Computed values

With the study of a defect (r2SCAN+rVV10, against HSE06's band edges), we obtain for Bi on the S site in Ag2 Cd1 S2 Se2 Sn1 [C2] a defect formation energy at mid-gap under the most favorable growth conditions of 2.24 eV. With the study of a defect (r2SCAN, against HSE06's band edges), we obtain for interstitial Co in Y3BiO6 [R-3] a defect formation energy at mid-gap under the most favorable growth conditions of 2.82 eV and a ΔE_f of the interstitial (E_F at mid-gap, μ of the pure element) of 2.58 eV. With the study of a defect (r2SCAN, against HSE06's band edges, with one trapped carrier's self-interaction removed), we obtain for Na in an interstitial position in Mo1 O5 Zr1 [C2/c] a defect formation energy at mid-gap under the most favorable growth conditions of -0.39 eV and a ΔE_f of the interstitial (E_F at mid-gap, μ of the pure element) of -3.44 eV. Calculations on Cu in an interstitial position in O8 Sn1 Zr3 [P-43m] with the study of a defect (r2SCAN, against HSE06's band edges) yield a defect formation energy at mid-gap under the most favorable growth conditions of 3.06 eV and a Cu_i formation energy (E_F at midgap, elemental Cu reference) of 3.06 eV. With the study of a defect (r2SCAN+rVV10, against HSE06's band edges), we obtain for Li in an interstitial position in Ag2 Ge1 S1 Te2 [Cmc21] a defect formation energy at mid-gap under the most favorable growth conditions of 0.88 eV and a ΔE_f of the interstitial (E_F at mid-gap, μ of the pure element) of -1.34 eV. Calculations on Ru on Cu's site in Cu10Hg3Zn2Sn5S20 [C2] with the study of a defect (r2SCAN, against HSE06's band edges) yield a defect formation energy at mid-gap under the most favorable growth conditions of 2.59 eV. Calculations on Pd on the Bi site in Bi3 O6 Sc1 [R-3] with the study of a defect (r2SCAN, against HSE06's band edges) yield a defect formation energy at mid-gap under the most favorable growth conditions of 0.92 eV. Calculations on Cr on the Ga site in Ga1 In1 O4 Zn1 [R3m] with the study of a defect (r2SCAN, against HSE06's band edges) yield a defect formation energy at mid-gap under the most favorable growth conditions of 0.57 eV.